Compound & Symmetry & System & observed & Method & Result \\
\hline
Ni3RhGa4 & R3 & - & - & RPA on RPBE's orbitals, for r²SCAN's lowest face & surface energy by the RPA 1.65 J/m² \\
cubic CaSn3 & #221 & - & formation enthalpy = -180 kJ/mol & r²SCAN+rVV10 & formation energy -0.4 eV per atom \\
orthorhombic Au5ZnGa & #63 & - & - & r2SCAN & net magnetic moment 0.0 μB per atom \\
orthorhombic CaLaCu4 & #44 & spin-restricted & - & r2SCAN & volume 19 Å³ per atom \\
monoclinic Ni7Si3 & #12 & - & - & r²SCAN+rVV10 & energy of the cheapest swap of two unlike atoms 1.38 eV \\
Zn3Al2Te6 & R3 & - & - & r2SCAN & volume 30 Å³ per atom \\
NiBeP & Pnma & - & - & r2SCAN & net magnetic moment 0.0 μB per atom \\
monoclinic Cu2HgSiTe2Se2 & #5 & interstitial hydrogen atom & - & the study of a defect (r²SCAN+rVV10, against HSE06's band edges) & defect's formation energy in mid-gap, under the growth that favours it 1.71 eV \\
orthorhombic Er2B4C & #71 & - & - & r2SCAN & volume 11 Å³ per atom \\
tetragonal MgZnSe2 & #115 & - & - & r²SCAN+rVV10, without spin-orbit coupling, averaged at 300 K, over all directions & mean hole mass 0.94 mₑ \\
tetragonal PrFe4B4 & #86 & (110) surface & - & RPBE & adsorption energy of H by RPBE -0.67 eV \\
cubic Li2PdSb & #216 & (111) surface & - & r²SCAN+rVV10 & surface energy 0.8 J/m² \\
rhombohedral ZnHfO3 & #161 & (11-20) surface & - & r2SCAN & surface energy 1.6 J/m² \\
K3GdBr3Cl3 & P21 & - & - & HSE06 & calculated band gap 5.9 eV \\
tetragonal La6Fe13Al & #140 & - & - & r2SCAN & density 6.60 g/cm³; energy above competing phases 42 meV/atom; cohesive energy 4.40 eV/atom; states at Fermi level 0.81 per eV per atom \\
orthorhombic PNF2 & #36 & substitutional carbon on the nitrogen site & - & the study of a defect (r²SCAN+rVV10, against HSE06's band edges) & defect's formation energy in mid-gap, under the growth that favours it 2.75 eV \\